Simulation summary

Task: estimate the PBEsol result for C GB diffusion in fcc Ir (along the Σ3(111)[1-10] STGB) (remark: the same calculation in r2SCAN missed its lab check).
Answer: migration barrier of the interstitial C (along [1-10]) 1.41 eV and migration barrier of the interstitial C (along [11-2]) 1.41 eV